Computed values

amorphous Al₂O₃ with an unpassivated surface, reaction Al* + SiCl4(g) → [1 Si in Al's place, with 1 Cl adsorbed]* + AlCl3(g) at a top Al atom (originally bonded to 3 O), 1.11 nm² supercell
functional: HSE06-D3(BJ)//r²SCAN+rVV10
remark: not checked against measurements; one patch of a glass that a learned potential made
reaction energy of the conversion: -1.40 eV